We ran r²SCAN with a full core hole on an O atom (neighbours Ga at 1.85 Å (which has 4 O), Ga at 1.93 Å (5 O), Ga at 1.93 Å (5 O); 3.09 Å from the defect) at an O vacancy (charge 0; the missing O was bonded to 3 Ga; nearest metals Ga at 1.6 Å, Ga at 1.7 Å, Ga at 2.3 Å, Ga at 2.9 Å and Ga at 3.1 Å) in indium gallium oxide (amorphous, 1 In per 2 Ga) (remark: such values missed their lab check; a learned potential made the glass) and found that its shift of the onset of the O K-edge absorption (relative to the same atom without the defect) is -0.49 eV and its shift of the centroid of the O K-edge absorption (relative to the same atom without the defect) is 0.16 eV.
We ran r²SCAN with a full core hole on an O atom (neighbours In at 2.02 Å (which has 4 O), In at 2.07 Å (5 O), In at 2.19 Å (5 O); 2.58 Å from the defect) at an O vacancy (charge +2; the missing O was bonded to 4 In; nearest metals In at 2.3 Å, In at 2.5 Å, In at 2.6 Å, In at 2.9 Å and In at 3.2 Å) in non-crystalline In–Ga–Zn oxide with [In]:[Ga]:[Zn] = 3:2:1 (remark: such values missed their lab check; a learned potential made the glass) and found that its shift of the onset of the O K-edge absorption (relative to the same atom without the defect) is -0.62 eV and its shift of the centroid of the O K-edge absorption (relative to the same atom without the defect) is -0.09 eV.
When an O atom (neighbours Zn at 1.89 Å (which has 3 O), Zn at 1.98 Å (4 O), Zn at 2.13 Å (4 O), Zn at 2.15 Å (4 O); 1.61 Å from the defect) at an O vacancy (charge +2; the missing O was bonded to 4 Zn; nearest metals Zn at 1.9 Å, Zn at 1.9 Å, Zn at 2.1 Å, Zn at 2.3 Å and Zn at 3.4 Å) in indium zinc oxide (amorphous, 1 In per 5 Zn) is calculated with r²SCAN with half a core hole (remark: such values missed their lab check; a learned potential made the glass; includes a lasting rearrangement of the glass), the shift of the onset of the O K-edge absorption (relative to the same atom without the defect) is 0.15 eV and the shift of the centroid of the O K-edge absorption (relative to the same atom without the defect) is -0.31 eV.
We ran LAK with a full core hole on r²SCAN geometries on an O atom (neighbours Ga at 1.83 Å (which has 4 O), Zn at 1.92 Å (4 O), Zn at 2.00 Å (3 O); 3.23 Å from the defect) at an O vacancy (charge 0; the missing O was bonded to 4 Zn; nearest metals Zn at 1.8 Å, Zn at 1.8 Å, Zn at 1.9 Å, Zn at 3.0 Å and Ga at 3.3 Å) in gallium zinc oxide (amorphous, 1 Ga per 1 Zn) (remark: such values missed their lab check; a learned potential made the glass) and found that its shift of the onset of the O K-edge absorption (relative to the same atom without the defect) is -0.63 eV and its shift of the centroid of the O K-edge absorption (relative to the same atom without the defect) is 0.03 eV.